First-principles data

MACE-MPA-0 (machine-learned potential) run on ZnTiP2O8 [C2/m] finished: lowest zone-centre optic mode frequency (negative when imaginary) = -100.4 cm^-1